Ba3CaF8 (space group #139), neutral vacancy on the F sublattice, relative to the pure elements, supercell of 24 atoms
functional: DFT (PBEsol)
remark: doubtful: it relaxed to a cell whose proportions differ from the given one's by over 8%
ΔE_f: 6.3 eV

Cd4HgZnTe6 (space group #8), neutral vacancy on the Te sublattice (site 4 of 6), relative to the pure elements, supercell of 36 atoms
functional: hybrid DFT (HSE06)
remark: doubtful: it includes the strain energy of another functional's geometry
ΔE_f: 2.1 eV

CsAg3Br6 (space group #1), neutral vacancy on the Ag sublattice (6-fold site), relative to the pure elements, supercell of 30 atoms
functional: DFT (LDA)
remark: doubtful
ΔE_f: 1.2 eV

InGa7As3Sb5 (space group Pm), neutral Sb vacancy (site 2 of 5), 32-atom cell, from the pure elements
functional: PBEsol+D3(BJ)
remark: doubtful: it includes the strain energy of another functional's geometry
ΔE_f: 2.3 eV

HfTa2VC3 (space group #160), neutral vacancy on the C sublattice (next to 6 Ta), relative to the pure elements, supercell of 28 atoms
functional: r²SCAN+SOC
ΔE_f: 0.4 eV

BaPtSn3 (space group #107), neutral vacancy on the Pt sublattice, relative to the pure elements, supercell of 25 atoms
functional: r²SCAN+rVV10+SOC
ΔE_f: 2.2 eV

Sn4GeS4Se6 (space group #156), neutral Se-on-Sn antisite (site 2 of 4), relative to the pure elements, supercell of 45 atoms
functional: PET-OMat-S+D3(BJ) (machine-learned potential)
ΔE_f: 1.5 eV

Ti6VMoC4 (space group #160), neutral vacancy on the Ti sublattice (site 1 of 2), relative to the pure elements, supercell of 24 atoms
functional: DFT (r2SCAN)
ΔE_f: 4.2 eV

Sr2AuBiO6 (space group #12), neutral native Bi interstitial, relative to the pure elements, supercell of 50 atoms
functional: SevenNet-0 (machine-learned potential)
ΔE_f: 0.5 eV

Ba7Al10 (space group R-3m), neutral Al vacancy (site 2 of 3), 34-atom cell, Ba-rich
functional: PET-OMAD-S (machine-learned potential)
ΔE_f: 0.7 eV

Ba6Ga5O (space group #167), neutral vacancy on the Ga sublattice (4-fold site), relative to the pure elements, supercell of 24 atoms
functional: DFT (PBEsol)
ΔE_f: 1.8 eV

RhIn4 (space group #10), neutral native In interstitial, indium-rich, 30 atoms/cell
functional: DFT (r2SCAN)
ΔE_f: 0.6 eV

LaCoNi (space group P-6m2), neutral Co-on-Ni antisite, 24-atom cell, from the pure elements
functional: DFT (PBEsol)
ΔE_f: 0.3 eV

Hf2Zr2TiSe10 (space group #156), neutral Zr-on-Hf antisite (site 1 of 2), relative to the pure elements, supercell of 45 atoms
functional: SevenNet-0+D3(BJ) (machine-learned potential)
ΔE_f: 0.1 eV

WMo3 (space group #223), neutral vacancy on the W sublattice, tungsten-rich, 32 atoms/cell
functional: r²SCAN+SOC
remark: doubtful: it includes the strain energy of another functional's geometry
ΔE_f: 3.3 eV

Mg15Mn (space group #187), neutral vacancy on the Mg sublattice (site 2 of 5), magnesium-rich, 48 atoms/cell
functional: rMS-RPBEl
remark: doubtful: it includes the strain energy of another functional's geometry
ΔE_f: 0.7 eV